Calculated properties

According to r²SCAN, an Y₂Zr₃Ru₂(1 0 0) slab [C2/c] has a work function of 2.58 eV.
At the r²SCAN+rVV10 level, the (0001) surface of Ta2Si2P5 [R3m] shows a work function of 5.77 eV.
At the r²SCAN level, a Ta₂NbB₂(2 1 0) slab [P4/mbm] shows a work function of 4.41 eV.
According to r²SCAN, the (211) surface of Dy2RhAg [Fm-3m] has a work function of 3.21 eV.
According to r²SCAN, a Li₂Cu₅S₅(1 0 2̄) slab [C2] has a work function of 5.23 eV.
According to r²SCAN, a Sc₃ZnAl₇Ge(0 2 1) slab [P1̄] has a work function of 4.27 eV.
At the r²SCAN level, a LuTaB₄(101̄3) slab [P6/mmm] shows a work function of 3.86 eV.
At the r²SCAN level, the (10-16) surface of YCu2Zn [P63/mmc] shows a work function of 3.43 eV.